homogeneous gas reaction SiH2I2 + SiH2 → SiH3SiHI2 (bond insertion) by ωB97X-D3(BJ) -> S(products) − S(reactants) at 298 K and 1 bar -145.3 J/(mol K), zero-point energy difference (products minus reactants) 14.0 kJ mol⁻¹
the gas-phase abstraction Zn(CH3)2 + H → Zn(CH2)(CH3) + H2 by ωB97X-D3(BJ) -> S(products) − S(reactants) at 298 K and 1 bar 23.7 J/(mol K), zero-point energy difference (products minus reactants) -8.0 kJ mol⁻¹
gas-phase silylation SiH(N(CH3)2)3 + SiH4 → CH3N(CH3)SiH(SiH3)N(CH3)CH3 + HN(CH3)2 by ωB97X-D3(BJ) -> S(products) − S(reactants) at 298 K and 1 bar 49.7 J/(mol K), zero-point energy difference (products minus reactants) 8.3 kJ mol⁻¹
gas-phase silylation Ir(acac)(CO)2 + Si2H6 → Ir(SiH3)(CO)2 + SiH3OC(CH3)(CHC(CH3)(O)), acac: acetylacetonate by ωB97X-D3(BJ) -> S(products) − S(reactants) at 298 K and 1 bar 42.5 J/(mol K), zero-point energy difference (products minus reactants) 1.5 kJ mol⁻¹
gas-phase ligand substitution of NbI5 with SiH3N(CH3)2, giving Nb(N(CH3)2)I4 and releasing SiH3I by ωB97X-D3(BJ) -> S(products) − S(reactants) at 298 K and 1 bar 0.7 J/(mol K), zero-point energy difference (products minus reactants) -1.0 kJ mol⁻¹
bimolecular gas-phase addition step CH3OH + WOCl4 → W(CH3O)(OH)Cl4 by ωB97X-D3(BJ) -> S(products) − S(reactants) at 298 K and 1 bar -149.3 J/(mol K), zero-point energy difference (products minus reactants) 3.3 kJ mol⁻¹
gas-phase reaction SiH(CH3)3 + N2H4 → SiH(CH3)2(NHNH2) + CH4 by ωB97X-D3(BJ) -> S(products) − S(reactants) at 298 K and 1 bar -7.8 J/(mol K), zero-point energy difference (products minus reactants) -5.0 kJ mol⁻¹
gas-phase reaction Al(CH3)3 + cyclo[NHSiH2NHSiH2] → Al(NHSiH2NHSiH2CH3)(CH3)2, second reactant: a molecular model of a silazane ring of two Si; surface modeled: silicon nitride by ωB97X-D3(BJ) (remark: the new group bends back onto the metal, which a surface may not allow; a structure keeps a stray imaginary mode) -> S(products) − S(reactants) at 298 K and 1 bar -171.5 J/(mol K), zero-point energy difference (products minus reactants) 12.7 kJ mol⁻¹
gas-phase abstraction Ir(MeCp)(cod) + CH3 → Ir(cyclo[C(CH2)CHCHCHCH])(cod) + CH4, cod: 1,5-cyclooctadiene by ωB97X-D3(BJ) -> S(products) − S(reactants) at 298 K and 1 bar -8.9 J/(mol K), zero-point energy difference (products minus reactants) 3.6 kJ mol⁻¹
the gas-phase protolysis WOF4 + CH3OH → WO(CH3O)F3 + HF by ωB97X-D3(BJ) -> S(products) − S(reactants) at 298 K and 1 bar 0.2 J/(mol K), zero-point energy difference (products minus reactants) -6.0 kJ mol⁻¹
the gas-phase silylation Al(CH3)3 + SiHCl3 → Al(SiCl3)(CH3)2 + CH4 by ωB97X-D3(BJ) -> S(products) − S(reactants) at 298 K and 1 bar -15.4 J/(mol K), zero-point energy difference (products minus reactants) 4.6 kJ mol⁻¹
the gas-phase ligand exchange IrCp(CO)2 + Al(CH3)3 → Ir(CH3)(CO)2 + Al(CH3)2Cp by ωB97X-D3(BJ) -> S(products) − S(reactants) at 298 K and 1 bar 25.1 J/(mol K), zero-point energy difference (products minus reactants) -1.7 kJ mol⁻¹
vapor-phase conversion of Ru(C6H6) into RuH2(C6H6) via H2 oxidative addition by ωB97X-D3(BJ) (ωB97X-V for some structures) -> S(products) − S(reactants) at 298 K and 1 bar -113.2 J/(mol K), zero-point energy difference (products minus reactants) 18.1 kJ mol⁻¹
gas-phase oxidative addition MoCp(CO)(NO) + H2 → MoH2Cp(CO)(NO) by ωB97X-D3(BJ) (ωB97X-V for some structures) (remark: a species has a lower, rearranged form; a species is a high-lying quintet, not what would really form) -> S(products) − S(reactants) at 298 K and 1 bar -86.2 J/(mol K), zero-point energy difference (products minus reactants) 4.4 kJ mol⁻¹
gas-phase abstraction Ru(CH2CHCHCH2)(PhEt) + Cl → Ru(cyclo[C(CH2CH2)CHCHCHCHCH])(CH2CHCHCH2) + HCl, PhEt: ethylbenzene by ωB97X-D3(BJ) -> S(products) − S(reactants) at 298 K and 1 bar 26.7 J/(mol K), zero-point energy difference (products minus reactants) -21.2 kJ mol⁻¹
the gas-phase protolysis ZrF4 + N2H4 → Zr(NH2NH)F3 + HF by ωB97X-D3(BJ) -> S(products) − S(reactants) at 298 K and 1 bar -7.9 J/(mol K), zero-point energy difference (products minus reactants) -7.8 kJ mol⁻¹
the gas-phase oxidative addition Rh(C2H4)Cp + SiH2Cl2 → Rh(SiH2Cl)(C2H4)CpCl by ωB97X-D3(BJ) -> S(products) − S(reactants) at 298 K and 1 bar -178.4 J/(mol K), zero-point energy difference (products minus reactants) 9.9 kJ mol⁻¹
gas-phase ligand exchange Nb((CH3)3CN)(N(CH3)2)3 + AlCl3 → Nb((CH3)3CN)(N(CH3)2)2Cl + Al(N(CH3)2)Cl2 by ωB97X-D3(BJ) -> S(products) − S(reactants) at 298 K and 1 bar 14.4 J/(mol K), zero-point energy difference (products minus reactants) 3.6 kJ mol⁻¹
formation of SiH2N(CH3)2 and CH4 from SiH3N(CH3)2 and CH3 via gas-phase abstraction by ωB97X-D3(BJ) -> S(products) − S(reactants) at 298 K and 1 bar -8.9 J/(mol K), zero-point energy difference (products minus reactants) 14.7 kJ mol⁻¹
vapor-phase conversion of Ni(PF3)3 into NiHI(PF3)3 via HI oxidative addition by ωB97X-D3(BJ) (remark: the path may end in a higher isomer of the product) -> S(products) − S(reactants) at 298 K and 1 bar -166.7 J/(mol K), zero-point energy difference (products minus reactants) 10.6 kJ mol⁻¹
gas-phase oxidative addition Rh(MeCp) + HCl → RhH(MeCp)Cl by ωB97X-D3(BJ) -> S(products) − S(reactants) at 298 K and 1 bar -152.2 J/(mol K), zero-point energy difference (products minus reactants) 10.4 kJ mol⁻¹
gas-phase protolysis MoO2Br2 + CH3CH(CH3)OH → MoO2(CH3CH(CH3)O)Br + HBr by ωB97X-D3(BJ) -> S(products) − S(reactants) at 298 K and 1 bar -27.8 J/(mol K), zero-point energy difference (products minus reactants) -11.1 kJ mol⁻¹
the gas-phase ligand exchange TaF5 + Si2H6 → TaHF4 + SiH3SiH2F by ωB97X-D3(BJ) -> S(products) − S(reactants) at 298 K and 1 bar 26.7 J/(mol K), zero-point energy difference (products minus reactants) 1.9 kJ mol⁻¹
the gas-phase reaction Ru(cyclo[CHCHCHCHN])(EtCp) + SiH(NH2)3 → RuH(cyclo[CHCHCHCHN]) + Si(NH2)3(cyclo[C(CH2CH3)CHCHCHCH]), second reactant: a molecular model of a hydride on nitride; surface modeled: silicon nitride by ωB97X-D3(BJ) -> S(products) − S(reactants) at 298 K and 1 bar 25.5 J/(mol K), zero-point energy difference (products minus reactants) -9.3 kJ mol⁻¹
gas-phase reaction Hf(CH3O)3Cp + Si(O)(OSiH3)2 → Hf(OSi(OSiH3)2(cyclo[CHCHCHCHCH]))(CH3O)3, second reactant: a molecular model of a silanone, which is an Si=O; surface modeled: silica by ωB97X-D3(BJ) -> S(products) − S(reactants) at 298 K and 1 bar -198.3 J/(mol K), zero-point energy difference (products minus reactants) 4.6 kJ mol⁻¹
gas-phase oxidative addition Rh(C2H4)2(acac) + H2 → RhH2(C2H4)2(acac), acac: acetylacetonate by ωB97X-D3(BJ) -> S(products) − S(reactants) at 298 K and 1 bar -110.2 J/(mol K), zero-point energy difference (products minus reactants) 19.8 kJ mol⁻¹
gas-phase ligand exchange ZnCl2 + Zn(C2H5)2 → Zn(C2H5)Cl + Zn(C2H5)Cl by ωB97X-D3(BJ) -> S(products) − S(reactants) at 298 K and 1 bar 12.8 J/(mol K), zero-point energy difference (products minus reactants) 2.0 kJ mol⁻¹